Calculated properties

1. InGaZnO4 (amorphous, low density, 5.53 g/cm³), O atom (bonded to 1 In and 2 Zn; 1.88 Å from the defect) at interstitial H (charge -1; as a hydroxyl; nearest metals Zn at 2.3 Å, In at 2.5 Å, In at 2.6 Å, In at 3.0 Å and Ga at 3.5 Å): r2SCAN meta-GGA (remark: not checked against measurements; a learned potential made the glass; metals trap two of the electrons, and in HSE06 such forms are almost never as stable as charge +1; includes a lasting rearrangement of the glass; without the cell's charged background, about 0.2 eV higher per unit of positive charge; with the core hole its sign may differ) ΔEB(O 1s, initial state) with respect to the pristine-film O average -0.47 eV, initial-state chemical shift of the O 1s XPS binding energy from the same atom's defect-free value -0.08 eV
2. Ta [No. 229], Re substituting for Ta at the unstable stacking fault for 1/2[1-11] slip on (110): PBEsol on r²SCAN geometries (remark: not checked against measurements) segregation energy at the site closest to the fault plane (negative = bound) 0.339 eV, ΔE_seg (most favorable site near the fault, negative = segregation favored) 0.004 eV
3. elementary step Al(CH3)3Cl* → Al(CH3)3* + Cl* at the Al/Ni-terminated (110) surface of NiAl: r²SCAN+rVV10//rev-vdW-DF2 (remark: this method puts whole depositions too far uphill) reaction energy for separately adsorbed reactants and products -0.40 eV
4. B/P co-doped amorphous silica (3 B and 2 P per 14 Si, Si28B6P4O75 supercell), reaction Si-O + HF → Si-F + H-O of one molecule with one Si-O bond, a single typical 1.62 Å bond between the attacked Si (bound to 4 O) and the leaving O (bound to 2 Si, bond angle 143°): r²SCAN on r²SCAN+rVV10 geometries (remark: barely checked against measurements; the glass is a bond-switching model; probably about 0.2 eV too low, to judge by coupled cluster on molecules; the highest of 2 saddles) transition-state energy relative to the gas-phase molecule and pristine glass 1.09 eV, transition-state energy above the molecule's lowest state beside the bond 1.25 eV